{"compound": "Tl2Sb2Te", "space_group": "R-3m", "method": "r2SCAN+rVV10", "average volume per atom [Å³/atom]": 32.8}